Computed values

[DD-PBE0 on HSE06 geometries] wurtzite gallium nitride in P63mc, complex of a substitutional Al impurity at the Ga site and a substitutional Li impurity at the Ga site, charge -1, spin 1/2, about C1 symmetry, nucleus: Ga with 4 N at 1.93 to 1.96 Å, 1.94 Å from the atom with the most spin, the higher in isotropic coupling's size of 2 such: ⁶⁹Ga quadrupole coupling constant = 15.3 MHz, N↑ − N↓ in the atom's Voronoi cell = -0.005 electrons
[DD-PBE0 on HSE06 geometries] β-gallium oxide in C2/m, complex of a substitutional Al impurity at the Ga site and a substitutional Ti impurity at the Ga site, charge 0, spin 1/2, on the Ga site with 6 O at a mean 2.00 Å and the Ga site with 6 O at a mean 2.00 Å, about C1 symmetry, nucleus: Ga with 4 O at 1.82 to 1.86 Å, 3.33 Å from the atom with the most spin: ⁶⁹Ga quadrupole coupling constant = 15.2 MHz, N↑ − N↓ in the atom's Voronoi cell = 0.003 electrons